ordered W0.5Mo0.5 (No. 12), substitutional vanadium impurity at the tungsten site (next to 4 Mo and 4 W), 1 of 12 replaced; SevenNet-l3i5 (machine-learned potential); substitution energy -0.17 eV
YSc2InN4 (I-4m2), C substituting for N (next to 1 In, 3 Sc and 2 Y), 1 in 16; PET-OMat-S (machine-learned potential); substitution energy 3.45 eV
ordered GaSe0.75S0.25, substitutional lead impurity at the gallium site (Pb_Ga) (site 4 of 4) in a sheet, 1 of 16 replaced; MACE-MPA-0 (machine-learned potential); substitution energy 1.32 eV
Hf2ZrCN2 (No. 139), substitutional titanium impurity at the zirconium site (Ti_Zr), 1 of 5 replaced; LDA (remark: doubtful: it includes the strain energy of another functional's geometry); substitution energy 0.03 eV
RuIrPtNiAl4 (Pmmm), Au substituting for Pt, 1 in 4; r²SCAN; substitution energy 1.80 eV
ZrSnS2Se2 (No. 156), substitutional bismuth impurity at the tin site (Bi_Sn), 1 of 4 replaced; PBE+D3(BJ); substitution energy 1.12 eV
Co2HfSi2 (No. 139), substitutional germanium impurity at the silicon site (Ge_Si), 1 of 10 replaced; GGA-PBEsol; substitution energy 0.87 eV
ordered In0.25Ga0.25Al0.5N (No. 111), substitutional lead impurity at the indium site (Pb_In), 1 of 4 replaced; RPBE+D3 (remark: doubtful: it includes the strain energy of another functional's geometry); substitution energy 2.63 eV